First-principles data

Compound	Space group	Method	Density of states at the Fermi level [per eV per atom]
Cr2MoPd9	No. 123	DFT-r2SCAN	0.99